First-principles data

Q: What does r2SCAN give for the (100) surface plane of U2RhIn8 (space group P4/mmm) (terminated by 5 In, with U2RhIn3 beneath)?
A: The work function φ is 4.3 eV.

Q: What does r2SCAN with HSE06 band edges give for interstitial H in Ba7Zr(BO3)6 (space group R-3) (in the growth that favours it most)?
A: The formation energy at the VBM for charge state +1 is -1.52 eV and the formation energy at the VBM for charge state -1 is 5.18 eV.

Q: What does r2SCAN with HSE06 band edges give for interstitial H in Sc2(SeO3)2(SeO4) (space group P21/c) (in equilibrium with the phases into which the crystal would decompose)?
A: The formation energy with the Fermi level at midgap is 1.24 eV.

Task: estimate the r2SCAN result for the (100) surface plane of Be2Ge2As3P (space group C2) (terminated by a half layer of As, with BeGe beneath).
Answer: calculated band gap energy at the crystal face 0.45 eV

Q: What does r2SCAN give for the (10-10) surface of Mg3Au (space group P63/mmc) (ending in Mg2Au over Mg2Au and, on the other side, ending in 2 Mg over Mg2Au)?
A: The mean surface energy γ is 1.05 J/m2 and the mean surface stress (fxx + fyy)/2 (tension positive) is 0.8 N/m.

Task: estimate the r2SCAN result for the (110) surface plane of Y12Ni6Pb (space group Im-3) (terminated by a half layer of Pb, with YNi beneath).
Answer: outward relaxation of surface Pb atoms relative to the slab center -0.28 Å

Q: What does r2SCAN give for a dilute Si solute in V3Te4 (space group C2/m) (remark: it replaces V)?
A: The enthalpy of solution at saturation is 1.18 eV and the relaxation volume ΔV_rel is 4.4 Å³ per solute atom.

Q: What does HSE06 give for the point defect P_S in hafnium disulphide (space group Fd-3m)?
A: The (3+/1-) transition level above the valence band is 0.85 eV and the (3+/1-) transition level below the conduction band is 0.58 eV.